Simulation summary

Q: What does Boltzmann equation in r²SCAN give for barium gallate (P6₃)?
A: The fraction of the phonon thermal conductivity carried by interband tunneling at room temperature (r2SCAN BTE) is 49.15 % and the r2SCAN average phonon linewidth-to-frequency ratio at room temperature is 4.3 %.

Q: What does Boltzmann equation in r²SCAN give for scheelite-type zirconium orthogermanate?
A: The fraction of the phonon thermal conductivity carried by interband tunneling at room temperature (r2SCAN BTE) is 2.93 %, the highest-to-lowest directional ratio of lattice thermal conductivity κ_l at room temperature obtained by solving the BTE with r2SCAN force constants is 1.59, the lowest directional κ_L at room temperature (r2SCAN, phonon BTE) is 9.52 W/mK, the average frequency-normalised phonon linewidth at room temperature (Boltzmann transport, r2SCAN) is 1.10 % and the average κ_L at room temperature (BTE, r2SCAN) is 13.27 W/mK.

Task: estimate the Boltzmann equation in r²SCAN result for calcite-type gallium orthoborate (R3̄c).
Answer: fraction of the phonon thermal conductivity carried by interband tunneling at room temperature (r2SCAN BTE) 2.10 %, highest-to-lowest directional ratio of lattice thermal conductivity κ_l at room temperature obtained by solving the BTE with r2SCAN force constants 1.04, lowest directional κ_L at room temperature (r2SCAN, phonon BTE) 16.91 W/mK, average frequency-normalised phonon linewidth at room temperature (Boltzmann transport, r2SCAN) 1.09 % and average κ_L (r2SCAN, 300 K) 17.1 W/mK

Task: estimate the Boltzmann equation in r²SCAN result for K₂Sb₄O₁₁ (C2/m).
Answer: fraction of the phonon thermal conductivity carried by interband tunneling at room temperature (r2SCAN BTE) 41.96 %, κ_ph anisotropy (most conductive over least conductive direction) at room temperature in r2SCAN 1.48, lattice thermal conductivity along the least conductive direction at room temperature (r2SCAN) 0.74 W/mK, r2SCAN average phonon linewidth-to-frequency ratio at room temperature 6.6 % and average κ_L at room temperature (BTE, r2SCAN) 0.96 W/mK

Task: estimate the Boltzmann equation in r²SCAN+rVV10 result for AgMg2GaSe4 (I-42m).
Answer: fraction of the phonon thermal conductivity carried by interband tunneling at room temperature (r2SCAN BTE) 4.04 %, highest-to-lowest directional ratio of lattice thermal conductivity κ_l at room temperature obtained by solving the BTE with r2SCAN force constants 1.07, lowest directional κ_L at room temperature (r2SCAN, phonon BTE) 2.27 W/mK, average frequency-normalised phonon linewidth at room temperature (Boltzmann transport, r2SCAN) 1.98 % and average κ_L at room temperature (BTE, r2SCAN) 2.38 W/mK

Q: What does Boltzmann equation in r²SCAN give for ScIn₃S₆ (R3)?
A: The fraction of the phonon thermal conductivity carried by interband tunneling at room temperature (r2SCAN BTE) is 8.81 %, the highest-to-lowest directional ratio of lattice thermal conductivity κ_l at room temperature obtained by solving the BTE with r2SCAN force constants is 1.19, the lattice thermal conductivity along the least conductive direction at room temperature (r2SCAN) is 2.61 W/mK, the average frequency-normalised phonon linewidth at room temperature (Boltzmann transport, r2SCAN) is 3.02 % and the average κ_L at room temperature (BTE, r2SCAN) is 2.77 W/mK.

Task: estimate the Boltzmann equation in r²SCAN+rVV10 result for diyttrium triselenide (Fddd).
Answer: fraction of the phonon thermal conductivity carried by interband tunneling at room temperature (r2SCAN BTE) 6.53 %, highest-to-lowest directional ratio of lattice thermal conductivity κ_l at room temperature obtained by solving the BTE with r2SCAN force constants 1.08, lowest directional κ_L at room temperature (r2SCAN, phonon BTE) 3.43 W/mK, average frequency-normalised phonon linewidth at room temperature (Boltzmann transport, r2SCAN) 0.94 % and average κ_L at room temperature (BTE, r2SCAN) 3.54 W/mK

Task: estimate the Boltzmann equation in r²SCAN result for ZrSnO₄ (Cmmm).
Answer: fraction of the phonon thermal conductivity carried by interband tunneling at room temperature (r2SCAN BTE) 1.23 %, highest-to-lowest directional ratio of lattice thermal conductivity κ_l at room temperature obtained by solving the BTE with r2SCAN force constants 1.62, lattice thermal conductivity along the least conductive direction at room temperature (r2SCAN) 24.21 W/mK, average frequency-normalised phonon linewidth at room temperature (Boltzmann transport, r2SCAN) 1.28 % and average κ_L at room temperature (BTE, r2SCAN) 29.75 W/mK

Task: estimate the Boltzmann equation in r²SCAN result for magnesium germanium diarsenide (I4̄2d).
Answer: fraction of the phonon thermal conductivity carried by interband tunneling at room temperature (r2SCAN BTE) 1.00 %, highest-to-lowest directional ratio of lattice thermal conductivity κ_l at room temperature obtained by solving the BTE with r2SCAN force constants 1.12, lowest directional κ_L at room temperature (r2SCAN, phonon BTE) 15.28 W/mK, r2SCAN average phonon linewidth-to-frequency ratio at room temperature 0.6 % and average κ_L at room temperature (BTE, r2SCAN) 15.91 W/mK

Task: estimate the Boltzmann equation in r²SCAN result for Cu₂InBS₄ (I4̄).
Answer: fraction of the phonon thermal conductivity carried by interband tunneling at room temperature (r2SCAN BTE) 3.43 %, highest-to-lowest directional ratio of lattice thermal conductivity κ_l at room temperature obtained by solving the BTE with r2SCAN force constants 1.03, lowest directional κ_L at room temperature (r2SCAN, phonon BTE) 4.26 W/mK, average frequency-normalised phonon linewidth at room temperature (Boltzmann transport, r2SCAN) 3.57 % and average κ_L at room temperature (BTE, r2SCAN) 4.34 W/mK

Task: estimate the Boltzmann equation in r²SCAN+rVV10 result for Ba₃ZnO₄ (R3̄c).
Answer: fraction of the phonon thermal conductivity carried by interband tunneling at room temperature (r2SCAN BTE) 18.56 %, highest-to-lowest directional ratio of lattice thermal conductivity κ_l at room temperature obtained by solving the BTE with r2SCAN force constants 1.02, lowest directional κ_L at room temperature (r2SCAN, phonon BTE) 2.21 W/mK, average frequency-normalised phonon linewidth at room temperature (Boltzmann transport, r2SCAN) 4.24 % and average κ_L at room temperature (BTE, r2SCAN) 2.23 W/mK

Task: estimate the Boltzmann equation in r²SCAN result for Y₆WO₁₂ (R3̄).
Answer: fraction of the phonon thermal conductivity carried by interband tunneling at room temperature (r2SCAN BTE) 11.86 %, highest-to-lowest directional ratio of lattice thermal conductivity κ_l at room temperature obtained by solving the BTE with r2SCAN force constants 1.33, lowest directional κ_L at room temperature (r2SCAN, phonon BTE) 4.06 W/mK, r2SCAN average phonon linewidth-to-frequency ratio at room temperature 2.5 % and average κ_L at room temperature (BTE, r2SCAN) 4.51 W/mK